We ran hybrid DFT (HSE06) on $\mathrm{Vac_{O}}^{0}$ (site 1 of 4) in NaNbO$_3$ (sodium niobium oxide) [Pmc2$_1$, no. 26] (40-atom simulation cell) and found that its computed energy gap between occupied and unoccupied states is 0.000 eV and its maximum site-projected spin moment is 0.000 μ_B.
We ran HSE06+D3(BJ) on Nb substituting for Zr (site 1 of 3) in HfZr3S7Se [P3m1] (1 in 9) and found that its computed energy gap between occupied and unoccupied states is 0.000 eV.
When CrPO4F [C2/c] is calculated with hybrid DFT (HSE06), the computed energy gap between occupied and unoccupied states is 1.306 eV and the maximum site-projected spin moment is 2.043 μ_B.
When $\mathrm{Ge_{Ga}}$ in AgGaO$_2$ (silver gallate) [Pna2$_1$, no. 33] (1 of 8 replaced) is calculated with AM05, the computed energy gap between occupied and unoccupied states is 0.000 eV.
We ran r2SCAN+D3(BJ)-ATM on WMo$_2$SnS$_8$ [P-6m2, no. 187] and found that its computed energy gap between occupied and unoccupied states is 0.090 eV.
When LiTiP$_2$O$_7$ (lithium titanium pyrophosphate) [P2$_1$, no. 4] is calculated with B3LYP, the computed energy gap between occupied and unoccupied states is 3.280 eV and the maximum site-projected spin moment is 0.770 μ_B.
We ran DFT (PBEsol) on $\mathrm{Ca_{Ba}}$ (10-fold site) in Ba$_3$Sn$_5$ [Cmcm, no. 63] (1 of 12 replaced) and found that its computed energy gap between occupied and unoccupied states is 0.000 eV.
When $\mathrm{Vac_{O}}^{0}$ (3-fold site) in CuTi$_2$O$_5$ [C2/c, no. 15] (32-atom simulation cell) is calculated with HISS, the computed energy gap between occupied and unoccupied states is 1.400 eV, the M$_{tot}$ per cell is 0.000 μ_B and the maximum site-projected spin moment is 0.799 μ_B.
When $\mathrm{Vac_{S}}^{0}$ (site 4 of 7) in ordered MoS$_{1.75}$Te$_{0.25}$ [Cm, no. 8] (24-atom simulation cell) is calculated with MS-B86bl, the computed energy gap between occupied and unoccupied states is 0.186 eV.
When Sc$_5$AlN$_6$ [P-3m1, no. 164] is calculated with vdW-DF3-opt2, the computed energy gap between occupied and unoccupied states is 0.103 eV.
When $\mathrm{Sb_{Sn}}$ in Ag$_2$ZnSnS$_2$Te$_2$ [Fmm2, no. 42] (1 of 4 replaced) is calculated with r2SCAN+rVV10+SOC, the computed energy gap between occupied and unoccupied states is 0.000 eV.
We ran mBEEF on $\mathrm{Cu_{Ni}}$ in O1-nickel(IV) oxide (1 of 9 replaced) and found that its computed energy gap between occupied and unoccupied states is 0.000 eV.